DFT results

- Ag2 Au9 Pd1 [C2/m]: WC (remark: doubtful: it includes the strain energy of another functional's geometry) E_f -0.06 eV atom⁻¹